MgAu$_4$Sn [F$\bar{4}$3m] / DFT-PBEsol / electronic DOS in a window of about ±0.2 eV centered on the Fermi energy 0.348 states/eV per atom / G$_H$ 23.73 GPa / Young's modulus E in the Hill approximation 66.67 GPa / single-crystal elastic constant C11 133.5 GPa / single-crystal elastic constant C12 108.2 GPa / single-crystal elastic constant C44 36.17 GPa
Mn$_5$Si [Cmmm] / DFT (r2SCAN) (remark: doubtful) / electronic DOS in a window of about ±0.2 eV centered on the Fermi energy 0.775 states/eV per atom / spin polarization P close to the Fermi level 22.40 % / maximum site-projected spin moment 2.281 μB
ZrGaAl$_2$ [I4/mmm], P = 10 GPa / rVV10 / electronic DOS in a window of about ±0.2 eV centered on the Fermi energy 0.303 states/eV per atom / average Fermi velocity 6.700 10⁵ m/s
Al$_4$AsSbBi$_2$ [P2/m] / hybrid DFT (HSE06) / electronic DOS in a window of about ±0.2 eV centered on the Fermi energy 0.374 states/eV per atom